DFT results

RPBE on rescaled PBEsol geometries gives 2D triangular Cu clusters (N = 15 atoms) adsorbed on the (111) facet of Cu [Fm3̄m] (no reconstruction, monatomic height, on regular lattice sites, (6×6) surface cell, bounded by A-type (square microfacet) and B-type (triangular microfacet) steps, respectively) (remark: not checked against measurements; includes the corners and the periodic images) an energy of the A-step island relative to the B-step island of 82.0 meV and an energy difference between A-step and B-step islands (EA − E_B) per atomic spacing of perimeter of 5.0 meV.